{"formula": "4H-SiC", "sg": "P63mc, no. 186", "case": "Si_i, lowest-energy configuration for each charge state", "xc": "DFT (r2SCAN)", "remark": "not checked against measurements", "lowest principal elastic dipole moment at charge -2 and EF = Ev (positive sign: defect expands the lattice) [eV]": 16.8, "P2 (principal elastic dipole components ordered P1 ≤ P2 ≤ P3, positive = expansive), q = -2, EF = E_VBM [eV]": 27.7, "highest principal component of the elastic dipole tensor, P_max (charge state -2, Fermi level at the valence band maximum, positive for expansion of the host) [eV]": 46.1}
{"formula": "alpha-Al2O3", "sg": "R-3c, no. 167", "case": "v_O–Mg_Al pair, lowest-energy configuration for each charge state", "xc": "DD-r2SCAN", "remark": "the supercell may bias an open shell's anisotropy; not checked against measurements", "P_min (q = 0), lowest principal value of the elastic dipole tensor Pij (P > 0 for expansion) [eV]": 3.7, "middle principal value of the elastic dipole tensor Pij at q = 0 (positive = expands the crystal) [eV]": 5.1, "maximum eigenvalue of the elastic dipole tensor Pij for q = 0 (positive = expansive) [eV]": 8.4}
{"formula": "ferroelectric orthorhombic HfO2", "case": "H_i, minimum-energy geometry along the jump path", "xc": "DD-r2SCAN", "remark": "a rival form or path lies close; not checked against measurements", "lowest principal elastic dipole moment at charge +1 and EF = Ev (positive sign: defect expands the lattice) [eV]": -2.1, "P2 (principal elastic dipole components ordered P1 ≤ P2 ≤ P3, positive = expansive), q = +1, EF = E_VBM [eV]": 3.4, "highest principal component of the elastic dipole tensor, P_max (charge state +1, Fermi level at the valence band maximum, positive for expansion of the host) [eV]": 5.3}
{"formula": "α-GaN", "case": "O_N, lowest-energy configuration for each charge state", "xc": "DD-r2SCAN", "remark": "not checked against measurements", "lowest principal elastic dipole moment at charge +1 and EF = Ev (positive sign: defect expands the lattice) [eV]": -1.5, "P2 (principal elastic dipole components ordered P1 ≤ P2 ≤ P3, positive = expansive), q = +1, EF = E_VBM [eV]": 1.8, "highest principal component of the elastic dipole tensor, P_max (charge state +1, Fermi level at the valence band maximum, positive for expansion of the host) [eV]": 1.8}
{"formula": "beta-Si3N4", "sg": "P63/m", "case": "P on Si's site next to interstitial H, in its lowest form at each charge", "xc": "DD-r2SCAN", "remark": "not checked against measurements", "P_min (q = 0), lowest principal value of the elastic dipole tensor Pij (P > 0 for expansion) [eV]": -6.6, "middle principal value of the elastic dipole tensor Pij at q = 0 (positive = expands the crystal) [eV]": 6.5, "maximum eigenvalue of the elastic dipole tensor Pij for q = 0 (positive = expansive) [eV]": 10.8}
{"formula": "diamond cubic Si", "sg": "Fd-3m, no. 227", "case": "v_Si–C_Si pair, lowest-energy configuration for each charge state", "xc": "hybrid DFT (HSE06)", "remark": "the spin is unsure", "P_min (q = 0), lowest principal value of the elastic dipole tensor Pij (P > 0 for expansion) [eV]": -33.3, "middle principal value of the elastic dipole tensor Pij at q = 0 (positive = expands the crystal) [eV]": -16.6, "maximum eigenvalue of the elastic dipole tensor Pij for q = 0 (positive = expansive) [eV]": -4.6}